Calculated properties

Compound	Symmetry	System	experiment	Functional	Remark	Result
tetragonal lutetium vanadium bismuth oxide Lu2VBiO8	I-4	-	-	MVS	doubtful	m_e* 3.78 m_e
Hf2Ta2S5Se3	P3m1	-	-	r2SCAN+D3(BJ)	-	average DOS within approximately ±0.4 eV of the Fermi level 0.332 states/eV per atom
α-NaAlH4	-	-	formation enthalpy -115.5 kJ/mol, or -0.1995 eV/atom (298 K)	PET-OMAD-S (machine-learned potential)	-	formation enthalpy -0.14 eV atom⁻¹
tetragonal Ta-W-Ru compound Ta3W2Ru	P4/mmm	-	-	DFT (PBEsol)	-	average volume per atom 16.2 Å³/atom
(010)-oriented monoclinic ordered Hg0.5Zn0.5S0.25Te0.75 surface	Cm	6.5 Å slab	-	DFT (PBEsol)	-	E_vac − E_CBM 3.99 eV
ZnIn2SnAs4	I-42m	Ga substituting for Zn, 1 in 4	-	r2SCAN+SOC	doubtful: it includes the strain energy of another functional's geometry	substitutional energy 0.48 eV
Ta3MoAs3P	Cm	(010) surface, 6.7 Å film	-	r2SCAN meta-GGA	-	electron work function 4.82 eV
Hf-Zr-Mo compound HfZrMo	-	slab cut parallel to the (100) plane, ~8 Å thick, outermost Zr replaced by Ti	-	HSE06 hybrid DFT	-	theoretical band gap 0.00 eV
cubic Ta-Cr compound TaCr2	Fd-3m	substitutional Cu on the Ta site, substitution level 1/8	-	DFT (PBEsol)	-	average DOS within approximately ±0.4 eV of the Fermi level 0.857 states/eV per atom
triclinic Ba-La-Ir compound BaLa8Ir4	P-1	neutral La interstitial, 26-atom supercell	-	HISS	-	average DOS within approximately ±0.4 eV of the Fermi level 0.770 states/eV per atom
tetragonal Nb-Co-Ga-Bi compound Nb2Co2GaBi	I-42d	neutral vacant Ga site, 24-atom host supercell, chemical potentials taken from the elemental phases	-	MACE-MPA-0+D3(BJ) (machine-learned potential)	-	E_form 4.31 eV
Pb3Sn2S2Te3	Cm	In substituting for Sn (next to 3 S and 3 Te), 1 in 6	-	HSE06 hybrid DFT	doubtful: it includes the strain energy of another functional's geometry	substitutional energy 0.21 eV
(010)-oriented orthorhombic Ba-Au-Cu compound Ba2AuCu surface	Amm2	9.1 Å slab	-	PET-OMat-S (machine-learned potential)	-	E_surf 0.40 J/m^2
(10-10)-oriented hexagonal Mg-Tl compound Mg2Tl surface	P-62m	21.1 Å slab	-	DFT-LDA	-	electron work function 3.99 eV
(001)-oriented orthorhombic zinc zirconium germanide Zn2ZrGe2 surface	Cmcm	3.8 Å slab	-	r2SCAN meta-GGA	-	mean nearest-neighbour distance 2.496 Å; separation of the film's two opposite outermost atomic planes 2.763 Å; shortest interatomic distance 2.441 Å
Y2MnNi3Ga4	P-4m2	neutral Ni vacancy (5-fold site), 30-atom cell, from the pure elements	-	r2SCAN+rVV10	doubtful: it includes the strain energy of another functional's geometry	E_form 0.96 eV
monoclinic copper vanadium oxide CuVO3	Cm	-	-	DFT (PBEsol)	-	formation enthalpy -1.74 eV atom⁻¹
tetragonal Hf-Co-Al compound HfCoAl5	P4/mmm	-	-	r2SCAN meta-GGA	-	average DOS within approximately ±0.4 eV of the Fermi level 0.312 states/eV per atom
Sc3PdPt2Sn3	P-62m	-	-	HSE06 hybrid DFT	-	theoretical band gap 0.00 eV
SrCaSi	F-43m	-	-	GW (G₀W₀@r2SCAN)	-	theoretical smallest valence-to-conduction band gap at the same k-point 1.063 eV
tetragonal Hf-Co-Al compound HfCoAl2	P4/mmm	-	-	PBEsol+DMFT	-	largest long-lived d-shell local moment in the paramagnetic state 0.303 Bohr magnetons; largest instantaneous d-shell magnetic moment 1.357 Bohr magnetons
hexagonal Y-Cu-Al compound YCu3Al2	P6/mmm	neutral vacant Al site, 54-atom supercell	-	HSE06 hybrid DFT	-	average DOS within approximately ±0.4 eV of the Fermi level 0.376 states/eV per atom
(11-20)-oriented rhombohedral Ga4N3P surface	R3m	5.0 Å slab	-	BEEF-vdW	-	E_vac − E_CBM 4.62 eV
Cd2SnGeAs4	I-42m	(100) surface, 11.8 Å film	-	DFT-LDA	-	E_vac − E_CBM 4.69 eV
(11-20)-oriented hexagonal Ba-Zn compound BaZn surface	P63/mmc	11.5 Å slab	-	HISS	-	theoretical band gap 0.00 eV
hexagonal chromium molybdenum vanadium nitride Cr2MoVN4	P-6m2	-	-	r2SCAN meta-GGA	-	formation enthalpy -0.70 eV atom⁻¹
(010)-oriented monoclinic Li2PbGeS3Se surface	Cm	9.2 Å slab	-	HSE06 hybrid DFT	-	ionization potential 5.71 eV
tetragonal La-Rh-Pd-In compound LaRhPdIn2	P4/nmm	-	-	BLYP	-	average DOS within approximately ±0.2 eV of the Fermi level 0.679 states/eV per atom
(110)-oriented tetragonal Mg-Au-Al compound MgAu7Al2 surface	I4/mmm	6.4 Å slab	-	DFT (PBEsol)	-	E_surf 1.08 J/m^2
(001)-oriented orthorhombic Ti-V-Ga compound Ti5VGa6 surface	Immm	5.8 Å slab	-	HSE06 hybrid DFT	-	average DOS within approximately ±0.2 eV of the Fermi level 0.530 states/eV per atom
trigonal Mg-Pt-In compound Mg6PtIn2	P31m	substitutional Ga on the In site, substitution level 1/12	-	DFT (PBEsol)	-	substitutional energy -0.01 eV
monoclinic ordered AgGaSe1.5Te0.5	C2	substitutional S on the Se site (site 1 of 2), substitution level 1/12	-	r2SCAN meta-GGA	-	substitutional energy -0.17 eV